Simulation summary

- Si2STe2Se [Cm]: rVV10 formation energy from the elements -0.22 eV atom⁻¹
- ordered Hg0.2Zn0.8S [I-4]: LDA (remark: doubtful: it includes the strain energy of another functional's geometry) formation energy from the elements -0.77 eV atom⁻¹
- CSi2Ge2 [Cm]: PBEsol formation energy from the elements 0.27 eV atom⁻¹
- CsIrTe2 [R-3m]: SevenNet-l3i5 (machine-learned potential) formation energy from the elements -0.50 eV atom⁻¹
- HZnOF [Pnma]: r2SCAN formation energy from the elements -1.79 eV atom⁻¹
- ordered Sc0.8In0.2N [Immm]: r2SCAN+D3(BJ) formation energy from the elements -1.80 eV atom⁻¹
- Sr2CaSnSe4 [P2/m]: r2SCAN formation energy from the elements -1.84 eV atom⁻¹
- Ta5MoCN5 [P3m1]: PBEsol formation energy from the elements -1.03 eV atom⁻¹
- Rb2Ca2H4ClF [I4/mmm]: PET-MAD-S 1.6 (machine-learned potential) formation energy from the elements -1.35 eV atom⁻¹
- ZrCu2 [Cmcm]: r2SCAN formation energy from the elements -0.04 eV atom⁻¹
- ordered In0.4Ga0.6Sb [I-4m2]: PBEsol formation energy from the elements -0.09 eV atom⁻¹
- Sr2GeTe5 [Cm]: PBEsol formation energy from the elements -0.77 eV atom⁻¹
- Cu2GaBiO6 [R3]: HSE06 formation energy from the elements -0.67 eV atom⁻¹
- Ti3Co2Ni3 [P-62m]: LDA (remark: doubtful: it includes the strain energy of another functional's geometry) formation energy from the elements -0.37 eV atom⁻¹
- BaAu3Si [R3m]: OFR2 formation energy from the elements -0.58 eV atom⁻¹
- ScCuSe2 [C2/m]: PET-OMat-S+D3(BJ) (machine-learned potential) formation energy from the elements -1.11 eV atom⁻¹